Computed values

| formula | space group | functional | result |
|---|---|---|---|
| monoclinic Na3HoCl6 | P21/c | MS-B86bl | largest on-site spin moment 3.890 Bohr magnetons |
| Nb5MoPt2 | P-4m2 | SevenNet-0 (machine-learned potential) | B_0 209 GPa |